Calculated properties

Formula, System, Theory, Remark, one third of the trace of the optical dielectric tensor
"Al,F-codoped polar orthorhombic Hf0.5Zr0.5O2 (Pca2₁) with Al on 3.12% of cation sites and F on 1.56% of anion sites", "zero stress, one Zr16Hf15AlO63F special quasirandom structure (SQS)", GGA-PBEsol, not checked against measurements, 5.24